First-principles data

CaPdTe in P-6m2, in the SrPdTe lattice; PBEsol; electron-phonon resistivity at 300 K 107 uOhm cm
Y2CuTe in R3m, in the Y2PdTe lattice; r2SCAN; electron-phonon resistivity at 300 K 105 uOhm cm
Ti4C2AsSe in P-6m2; PBEsol; electron-phonon resistivity at 300 K 33 uOhm cm
Ru3PdAl4 in Pmmm; r2SCAN; electron-phonon resistivity at 300 K 9 uOhm cm